Simulation summary

At the r²SCAN level, the (010) surface of CuVS3 (copper vanadium sulfide) (space group C2221) shows a surface energy per unit area of 0.05 J m-2.